Calculated properties

With DFT-r2SCAN, we obtain for orthorhombic ZrNiSi in Pnma a mean atomic volume of 14.8 A^3/atom.
With DFT-HSE06, we obtain for monoclinic ZnGeO$_3$ (zinc metagermanate) in C2/m a mean atomic volume of 15.4 A^3/atom.